Computed values

Within r2SCAN+rVV10, one CH4 molecule in densified amorphous SiO2 (at one cell's bottleneck, in a ring of 7 Si and 7 O atoms, centred 1.84 Å from the nearest atom of the undisturbed glass, closest contact H to O 1.82 Å) (remark: not checked against measurements; the glass is a bond-switching model) is found to have a barrier to permeation (highest point of the easiest path through the glass, relative to the free gas) of 2.89 eV, a barrier to diffusion (highest point of the easiest path through the glass, relative to the lowest site) of 2.86 eV and a zero-point correction to the barrier to permeation of 0.19 eV.
Within r2SCAN, an O atom (bonded to 1 In and 2 Ga; 2.52 Å from the defect) at an O vacancy holding two H (charge +2; as one H on metal and a hydroxyl; the missing O was bonded to 2 In and 1 Ga; nearest metals Ga at 1.9 Å, In at 2.0 Å, In at 2.3 Å, Ga at 3.3 Å and Zn at 3.6 Å) in amorphous InGaZnO$_{4}$ generated with a cooling rate of 3 K/ps (remark: not checked against measurements; a learned potential made the glass; without the cell's charged background, about 0.2 eV higher per unit of positive charge; with the core hole its sign may differ) is found to have an initial-state O 1s binding-energy shift (relative to its element's mean in the defect-free film) of -0.41 eV and an initial-state O 1s binding-energy shift (relative to the same atom without the defect) of 0.04 eV.